First-principles data

With r2SCAN, we obtain for In3 N3 Y4 Zr2 (C2/c, no. 15) a mean atoms-in-molecules (AIM) charge on Y of 1.62 e, a mean atoms-in-molecules (AIM) charge on Zr of 1.50 e, a mean atoms-in-molecules (AIM) charge on In of -1.15 e and a mean atoms-in-molecules (AIM) charge on N of -2.02 e.

With r2SCAN+rVV10, we obtain for Ba2 Se4 Sn1 Sr1 (P2/m, no. 10) a mean atoms-in-molecules (AIM) charge on Ba of 1.42 e, a mean atoms-in-molecules (AIM) charge on Sr of 1.51 e, a mean atoms-in-molecules (AIM) charge on Sn of 0.95 e and a mean atoms-in-molecules (AIM) charge on Se of -1.32 e.

Calculations on La4 Sr1 Te6 (Cmcm, no. 63) with r2SCAN+rVV10 yield a mean atoms-in-molecules (AIM) charge on Sr of 1.51 e, a mean atoms-in-molecules (AIM) charge on La of 1.62 e and a mean atoms-in-molecules (AIM) charge on Te of -1.33 e.

With r2SCAN+rVV10, we obtain for Ag1 Nb1 S3 (P-1, no. 2) a mean atoms-in-molecules (AIM) charge on Ag of 0.46 e, a mean atoms-in-molecules (AIM) charge on Nb of 1.93 e and a mean atoms-in-molecules (AIM) charge on S of -0.80 e.

Calculations on As1 Bi3 (R3m, no. 160) with r2SCAN+rVV10 yield a mean atoms-in-molecules (AIM) charge on Bi of 0.18 e and a mean atoms-in-molecules (AIM) charge on As of -0.53 e.

Calculations on Ba2 In3 Mg4 Sn1 (P-4m2, no. 115) with r2SCAN yield a mean atoms-in-molecules (AIM) charge on Ba of 1.20 e, a mean atoms-in-molecules (AIM) charge on Mg of 1.29 e, a mean atoms-in-molecules (AIM) charge on In of -1.98 e and a mean atoms-in-molecules (AIM) charge on Sn of -1.61 e.

Calculations on La4COS2 (P2/m) with r2SCAN yield a mean atoms-in-molecules (AIM) charge on La of 1.62 e, a mean atoms-in-molecules (AIM) charge on C of -2.09 e, a mean atoms-in-molecules (AIM) charge on O of -1.48 e and a mean atoms-in-molecules (AIM) charge on S of -1.46 e.

Calculations on Ba2InV3O11 (P21/c) with r2SCAN yield a mean atoms-in-molecules (AIM) charge on Ba of 1.68 e, a mean atoms-in-molecules (AIM) charge on In of 2.05 e, a mean atoms-in-molecules (AIM) charge on V of 2.24 e and a mean atoms-in-molecules (AIM) charge on O of -1.10 e.

Calculations on Ta2Mn3Ge (P63/mmc) with r2SCAN yield a mean atoms-in-molecules (AIM) charge on Ta of 0.77 e, a mean atoms-in-molecules (AIM) charge on Mn of -0.21 e and a mean atoms-in-molecules (AIM) charge on Ge of -0.89 e.

Calculations on As4 Ir3 La2 Zn1 (P-4m2, no. 115) with r2SCAN yield a mean atoms-in-molecules (AIM) charge on La of 1.60 e, a mean atoms-in-molecules (AIM) charge on Ir of -0.84 e, a mean atoms-in-molecules (AIM) charge on Zn of 0.42 e and a mean atoms-in-molecules (AIM) charge on As of -0.28 e.

With r2SCAN, we obtain for Nb1 Sn1 Zr2 (P4/mmm, no. 123) a mean atoms-in-molecules (AIM) charge on Zr of 0.90 e, a mean atoms-in-molecules (AIM) charge on Nb of -0.56 e and a mean atoms-in-molecules (AIM) charge on Sn of -1.24 e.

Calculations on Na1 Pa2 Te6 Tl3 (C2/m, no. 12) with r2SCAN+rVV10 yield a mean atoms-in-molecules (AIM) charge on Na of 0.85 e, a mean atoms-in-molecules (AIM) charge on Tl of 0.49 e, a mean atoms-in-molecules (AIM) charge on Pa of 1.88 e and a mean atoms-in-molecules (AIM) charge on Te of -1.01 e.

With r2SCAN, we obtain for Bi1 Ca1 O6 Ru1 (P-31c, no. 163) a mean atoms-in-molecules (AIM) charge on Ca of 1.67 e, a mean atoms-in-molecules (AIM) charge on Bi of 2.53 e, a mean atoms-in-molecules (AIM) charge on Ru of 2.16 e and a mean atoms-in-molecules (AIM) charge on O of -1.06 e.

Calculations on In2 O1 Ti6 (Fm-3m, no. 225) with r2SCAN yield a mean atoms-in-molecules (AIM) charge on Ti of 0.78 e, a mean atoms-in-molecules (AIM) charge on In of -1.56 e and a mean atoms-in-molecules (AIM) charge on O of -1.54 e.

Calculations on Br6 Cs2 Ir1 Li1 (P-3m1, no. 164) with r2SCAN+rVV10 yield a mean atoms-in-molecules (AIM) charge on Cs of 0.85 e, a mean atoms-in-molecules (AIM) charge on Li of 0.90 e, a mean atoms-in-molecules (AIM) charge on Ir of 0.68 e and a mean atoms-in-molecules (AIM) charge on Br of -0.55 e.

Calculations on Cs2 O6 P2 Ra1 (R-3m, no. 166) with r2SCAN yield a mean atoms-in-molecules (AIM) charge on Cs of 0.88 e, a mean atoms-in-molecules (AIM) charge on Ra of 1.72 e, a mean atoms-in-molecules (AIM) charge on P of 3.02 e and a mean atoms-in-molecules (AIM) charge on O of -1.59 e.

With r2SCAN, we obtain for NaCaYH6 (P-6) a mean atoms-in-molecules (AIM) charge on Na of 0.85 e, a mean atoms-in-molecules (AIM) charge on Ca of 1.48 e, a mean atoms-in-molecules (AIM) charge on Y of 1.94 e and a mean atoms-in-molecules (AIM) charge on H of -0.71 e.

Calculations on As1 Nb1 Zr1 (I4/mmm, no. 139) with r2SCAN yield a mean atoms-in-molecules (AIM) charge on Zr of 1.36 e, a mean atoms-in-molecules (AIM) charge on Nb of 0.40 e and a mean atoms-in-molecules (AIM) charge on As of -1.76 e.

With r2SCAN+U, we obtain for Cr3 O9 Sc1 (Cc, no. 9) a mean atoms-in-molecules (AIM) charge on Sc of 2.18 e, a mean atoms-in-molecules (AIM) charge on Cr of 2.16 e and a mean atoms-in-molecules (AIM) charge on O of -0.96 e.

Calculations on Fe2 Ir3 Rh1 (Cmcm, no. 63) with r2SCAN yield a mean atoms-in-molecules (AIM) charge on Fe of 0.71 e, a mean atoms-in-molecules (AIM) charge on Rh of -0.22 e and a mean atoms-in-molecules (AIM) charge on Ir of -0.40 e.

Calculations on ordered Hf0.75Ti0.25Ir3 (P4/mmm, no. 123) with r2SCAN yield a mean atoms-in-molecules (AIM) charge on Hf of 1.90 e, a mean atoms-in-molecules (AIM) charge on Ti of 1.64 e and a mean atoms-in-molecules (AIM) charge on Ir of -0.61 e.

Calculations on LaSc4Ag5 (P4/mmm) with r2SCAN yield a mean atoms-in-molecules (AIM) charge on La of 1.11 e, a mean atoms-in-molecules (AIM) charge on Sc of 1.55 e and a mean atoms-in-molecules (AIM) charge on Ag of -1.46 e.

With r2SCAN+U, we obtain for Ni2 O6 Sr1 Te1 (R3, no. 146) a mean atoms-in-molecules (AIM) charge on Sr of 1.64 e, a mean atoms-in-molecules (AIM) charge on Ni of 1.32 e, a mean atoms-in-molecules (AIM) charge on Te of 3.34 e and a mean atoms-in-molecules (AIM) charge on O of -1.27 e.

Calculations on C1 Mg1 Ni1 Rh2 (P4/mmm, no. 123) with r2SCAN yield a mean atoms-in-molecules (AIM) charge on Mg of 1.61 e, a mean atoms-in-molecules (AIM) charge on Ni of 0.12 e, a mean atoms-in-molecules (AIM) charge on Rh of -0.43 e and a mean atoms-in-molecules (AIM) charge on C of -0.87 e.